r2SCAN meta-GGA gives Ga4 La1 Pt3 (space group P4/mmm) a hyperbolic spectral bandwidth Δ(ħω) of 0.00 eV and an avg. Im ε_inter for λ from 800 to 2500 nm of 40. r2SCAN+rVV10 gives Na2AsI5 (space group Cm) a zz component of the Na electric-field-gradient tensor in its principal axis system of 0.74 ×10²¹ V/m², a (Vxx − Vyy)/Vzz at the Na site of 0.27, a magnitude of the Na quadrupole coupling constant of 1.85 MHz, a highest ν_NQR(Na) of 0.938 MHz, a zz component of the As electric-field-gradient tensor in its principal axis system of 3.56 ×10²¹ V/m² and a (Vxx − Vyy)/Vzz at the As site of 0.29. r2SCAN+rVV10 predicts that Cs2OsP2 (space group Ibam) has a Drude plasma energy ħΩ_p of 2.18 eV, an rms band velocity at the Fermi level of 3.21 ×10⁵ m/s, an electrical resistivity times electron MFP of 34.4 ×10⁻¹⁶ Ω m², an ωp,min of 0.67 eV, a largest principal plasma frequency of 3.66 eV and a product of bulk resistivity and mean free path (ρ0λ) along the optimal axis of 12.4 ×10⁻¹⁶ Ω m². r2SCAN meta-GGA predicts that Ca6 N2 Sn3 Sr1 (space group Cmmm) has a R(450 nm) of 39 %, a R(550 nm) of 40 %, a R(633 nm) of 37 % and a R(650 nm) of 36 %.